1. monoclinic HgZn$_{4}$S$_{3}$Te$_{2}$ (Cm): PET-OMat-S (machine-learned potential) (remark: without LO-TO splitting) highest zone-center phonon frequency 301 cm⁻¹
2. monoclinic Lu$_{2}$Si$_{2}$O$_{7}$ (P2$_{1}$/c): DFT-PBEsol (remark: without LO-TO splitting) highest zone-center phonon frequency 1124 cm⁻¹
3. monoclinic Au$_{4}$Cu$_{2}$Zn$_{3}$ (C2/m): PET-MAD-S 1.6 (machine-learned potential) (remark: without LO-TO splitting) highest zone-center phonon frequency 185 cm⁻¹
4. rhombohedral IrCo$_{4}$Ni$_{2}$ (R3m): DFT-PBEsol (remark: without LO-TO splitting) highest zone-center phonon frequency 295 cm⁻¹